Q: What does r2SCAN+rVV10 give for the band of the Hf-O stretch of O bonded to Al and Hf (mixed with the Al-O stretch of O bonded to Al and Hf; one mode per cell) at the reacting site after the step Al-O-H* + HfCl4 → Al-O-HfCl3* + HCl (earlier: AlMe3 monomer binds at O-H and loses Me as CH4, then H2O replaces the grafted group's Me with OH, releasing CH4 (twice)) on (101) surface of α-cristobalite SiO2 with 4.9 Q³ silanols/nm² (supercell cross-section 1.6 nm²) (remark: the product may have lower forms)?
A: The mean length of the stretching bonds is 1.869 Å, the Cartesian force constant between the bond's two atoms (along the bond) is 29.1 eV/Å² and the share of the named motion in the band is 41 %.